DFT results

At the TASK level, an O vacancy with added N near the interface of amorphous Al2O3 on amorphous In3GaZn2O8 (0.6 Å into the amorphous In3GaZn2O8 from interface 2) (remark: one site in one model; a metastable level in HSE06; includes a wider rearrangement of the stack; the same calculation in HSE06 missed its lab check) shows a +3/+2 trap level above the valence band edge of amorphous In3GaZn2O8 of 1.05 eV.
At the HISS level, V_O–H complex near the a-HfO2/a-In3GaZn2O8 interface (0.8 Å into the amorphous HfO2 from interface 1) (remark: one site in one model; one charge is only metastable; the passivant doesn't stay bonded at the defect; the defect moves or rebonds away from this site; the same calculation in HSE06 missed its lab check) shows a +3/+1 trap level above the valence band edge of amorphous In3GaZn2O8 of 3.25 eV.